Within AM05, Zr2PtRu3Si4 (P-4m2) is found to have a formation energy from the elements of -0.8 eV atom⁻¹. Cu$_{3}$AsS$_{3}$Se (No. 38) was studied in vdW-DF2 (remark: doubtful: it includes the strain energy of another functional's geometry), where its formation energy from the elements equals -0.2 eV atom⁻¹. Within DFT-PBEsol, La$_{3}$Co$_{7}$Pd$_{2}$ (No. 166) is found to have a formation energy from the elements of -0.1 eV atom⁻¹. Within DFT-r2SCAN, B6O (R-3m) is found to have a formation energy from the elements of -0.8 eV atom⁻¹. La6InPb2 (P-62m) was studied in DFT (LDA) (remark: doubtful: it includes the strain energy of another functional's geometry), where its formation energy from the elements equals -0.5 eV atom⁻¹. Within vdW-DF2, Mg$_{7}$Sn (No. 187) is found to have a formation energy from the elements of 0.0 eV atom⁻¹. NbWTa$_{2}$Te$_{8}$ (No. 25) was studied in DFT (LDA) (remark: doubtful: it includes the strain energy of another functional's geometry), where its formation energy from the elements equals -0.2 eV atom⁻¹. B$_{7}$NSb$_{6}$ (No. 119) was studied in DFT-r2SCAN, where its formation energy from the elements equals 0.5 eV atom⁻¹. Within MACE-MPA-0 (machine-learned potential), Fe$_{2}$Se$_{3}$ (No. 148) is found to have a formation energy from the elements of -0.2 eV atom⁻¹. Within DFT-PBEsol, Mn$_{3}$Se$_{4}$ (No. 176) is found to have a formation energy from the elements of -0.4 eV atom⁻¹. Within TM, PtPdSi$_{2}$ (No. 225) is found to have a formation energy from the elements of -0.4 eV atom⁻¹. Within SG4, CuPd$_{6}$Sb$_{2}$ (No. 189) is found to have a formation energy from the elements of -0.3 eV atom⁻¹. Within PET-OMat-S (machine-learned potential), Nb$_{5}$Co (No. 65) is found to have a formation energy from the elements of 0.0 eV atom⁻¹. Within DFT-HSE06, Ba$_{2}$Pd$_{2}$Ag (No. 15) is found to have a formation energy from the elements of -0.6 eV atom⁻¹. Within DFT-r2SCAN, Fe$_{2}$RuB$_{3}$ (No. 155) is found to have a formation energy from the elements of 0.0 eV atom⁻¹. Within SCAN, Na$_{2}$AgAuSe$_{2}$ (No. 187) (remark: doubtful: it includes the strain energy of another functional's geometry) is found to have a formation energy from the elements of -0.7 eV atom⁻¹. MgLiCuGeSTe$_{3}$ (No. 1) was studied in DFT-PBEsol, where its formation energy from the elements equals -0.5 eV atom⁻¹. FeMn$_{6}$Pd (No. 25) was studied in MACE-MPA-0 (machine-learned potential), where its formation energy from the elements equals 0.1 eV atom⁻¹. Within DFT-HSE06, SrMnZnP (No. 129) (remark: doubtful) is found to have a formation energy from the elements of -0.5 eV atom⁻¹. In$_{2}$F$_{3}$ (No. 12) was studied in AM05, where its formation energy from the elements equals -2.0 eV atom⁻¹. Within r2SCAN+rVV10, VMn$_{3}$Te$_{8}$ (No. 166) (remark: doubtful: it includes the strain energy of another functional's geometry) is found to have a formation energy from the elements of -0.4 eV atom⁻¹. ilmenite CdSnO$_{3}$ was studied in DFT (LDA) (remark: doubtful: it includes the strain energy of another functional's geometry), where its formation energy from the elements equals -1.8 eV atom⁻¹. Within SCAN, ZnPbSeTe (P3m1) (remark: doubtful: it includes the strain energy of another functional's geometry) is found to have a formation energy from the elements of -0.4 eV atom⁻¹. Within DFT-r2SCAN, CaPtS$_{3}$ (No. 194) is found to have a formation energy from the elements of -0.9 eV atom⁻¹.